ZnCd$_{2}$Hg$_{4}$STe$_{6}$ (Cm, monoclinic) by PBEsol => Cd$_{3}$Hg$_{4}$STe$_{6}$–Zn$_{3}$Hg$_{4}$STe$_{6}$ mixing energy (Cm endmembers as reference) -1.418 meV atom⁻¹
Zn$_{2}$CdHg$_{4}$STe$_{6}$ (Cm, monoclinic) by PBEsol => Cd$_{3}$Hg$_{4}$STe$_{6}$–Zn$_{3}$Hg$_{4}$STe$_{6}$ mixing energy (Cm endmembers as reference) 5.069 meV atom⁻¹